* Sc6Ag4AlIn [#139], on the lattice of Sc6Cu4AlIn: LDA mean density of states in a window of roughly ±0.4 eV centred on E_F 0.859 states/eV per atom
* MgRuO4 [#30]: r2SCAN+SOC mean density of states in a window of roughly ±0.4 eV centred on E_F 0.617 states/eV per atom
* NbSi5C4Ge2 [#156]: r2SCAN-L mean density of states in a window of roughly ±0.4 eV centred on E_F 0.293 states/eV per atom
* LaPdHgGa2 [#22]: HISS+SOC mean density of states in a window of roughly ±0.4 eV centred on E_F 0.450 states/eV per atom
* YMn2Sn2 [#69]: AM05 mean density of states in a window of roughly ±0.4 eV centred on E_F 0.873 states/eV per atom, spin polarization near the Fermi level -38.28 %, maximum local spin moment 3.467 μB
* TaZrN2 [#189]: r2SCAN mean density of states in a window of roughly ±0.4 eV centred on E_F 0.509 states/eV per atom
* In3PtSn8 [Pm-3m]: r2SCAN (remark: doubtful) mean density of states in a window of roughly ±0.4 eV centred on E_F 0.367 states/eV per atom
* Ti3Mo3Ge2Si [P-62m]: r2SCAN-L mean density of states in a window of roughly ±0.4 eV centred on E_F 0.778 states/eV per atom